Calculated properties

surface V_Si on RhSi(001) (MnP prototype, Si termination) (bulk-truncated surface, most stable termination) was studied in PBEsol + transition-state theory with r2SCAN vibrations (remark: the same calculation in r2SCAN missed its lab check on pure metals' adatoms; this ideal face wouldn't be stable in equilibrium), where its log10 of the surface-defect hopping diffusivity in cm²/s at 300 °C, parallel to [010] equals -12.3.